Computed values

Calculations on trigonal barium cadmium chloride BaCd2Cl6 (P-31m) with r2SCAN yield a modulus of elasticity in shear of 10 GPa and an E-modulus of 26 GPa. With r2SCAN, we obtain for L12 MnPt3 (Pm-3m) a modulus of elasticity in shear of 94 GPa and an E-modulus of 247 GPa.